With DFT (LDA), we obtain for BiScSeTe2 (#166) (remark: doubtful) a mean electron effective mass of 0.64 electron masses.
Calculations on PbH4O2BrCl (#8) with DFT-HSE06 yield a mean electron effective mass of 0.67 electron masses.